DFT results

crystal  space group  system  method  remark  result
HZO (HfZrO4)  Pc, #7  complex formed by a La dopant on a Hf site and an Al dopant on a Hf site, alloy in an ordered configuration  PBE0  the host may rearrange around Al_Hf–La_Hf(0)  (-2/0) transition level above the valence band 1.98 eV
Ag1 Ba1 Te3 Y1  Cmcm, #63  Mg dopant on an Y site  DFT-HSE06  -  (-1/0) acceptor level above the valence band 0.02 eV; (-1/0) acceptor level below the conduction band 1.34 eV
Be2 S3 Zn1  Fdd2, #43  Zn antisite on the S site, site 16b, x/a = 0.02, y/b = 0.08, z/c = 0.62  DFT-HSE06  -  (+1/+2) double donor level above the valence band 2.06 eV; (+1/+2) double donor level below the conduction band 2.04 eV; (0/+1) donor level above the valence band 2.48 eV; (0/+1) donor level below the conduction band 1.62 eV; (-1/0) acceptor level above the valence band 3.26 eV; (-1/0) acceptor level below the conduction band 0.84 eV
bixbyite indium(III) oxide  Ia-3, #206  complex formed by a Zn dopant on an In site and an Al dopant on an In site  DFT-r2SCAN  the host may rearrange around Al_In–Zn_In(+1)  (0/+1) donor level above the valence band 0.14 eV
ScSbSe3  P21/m  Sn on Sb's site  r2SCAN+rVV10 with HSE06 band edges  -  (-1/0) acceptor level above the valence band 0.03 eV; (-1/0) acceptor level below the conduction band 1.10 eV
Au3 Nb1 Te4  P-43m, #215  interstitial Nb  DD-RSH-CAM  -  (+1/+2) double donor level above the valence band 0.14 eV; (+1/+2) double donor level below the conduction band 1.53 eV; (0/+1) donor level above the valence band 1.12 eV; (0/+1) donor level below the conduction band 0.54 eV; (-1/0) acceptor level above the valence band 1.33 eV; (-1/0) acceptor level below the conduction band 0.34 eV
Cd1 Mg2 Te3  Cc, #9  Te vacancy defect, Wyckoff position 4a (0.37, 0.09, 0.12)  r2SCAN+rVV10 with HSE06 band edges  further charges may be stable  (0/+2) transition level above the valence band 1.18 eV; (0/+2) transition level below the conduction band 1.53 eV; (-2/0) transition level above the valence band 2.28 eV; (-2/0) transition level below the conduction band 0.43 eV
β-Ga2O3  C2/m  F on O's site next to N on O's site  PBE0  F_O–N_O(+4) may not be converged  (+2/+4) transition level above the valence band 1.04 eV